Calculated properties

* ZrGeSi2O8 (P3), under 2 GPa: DFT (PBEsol) calculated direct band gap 4.787 eV
* Pb6SeTe5 (C2/m), -1.2% biaxial strain in the (100) plane: GFN1-xTB (tight binding) V/N 29.1 Å³ per atom
* GeGa3SbSe7 (P3m1): rev-vdW-DF2 formation energy per atom -0.37 eV/atom
* Ru4Ir (P-3m1): LDA (VWN) calculated energy gap 0.00 eV
* BiSb3S6, sheet, +1.6% biaxial strain in its plane: hybrid DFT (HSE06) IP 6.13 eV
* InGa3O6 (R-3), R-3 ordering, 12% unlike pairs: DFT (PBE) (remark: doubtful: it includes the strain energy of another functional's geometry) formation energy per atom -1.70 eV/atom
* Nb5Ga13 (Cmmm), uniaxially strained by -3% along [001], zero transverse strain: DFT (PBE) average distance from each atom to its closest neighbor 2.648 Å, d_min(Ga–first shell) 2.608 Å, maximum first-shell Ga–neighbour separation r_max 3.212 Å
* Nb6CN5 (P2/m): DFT (PBEsol) V/N 10.6 Å³ per atom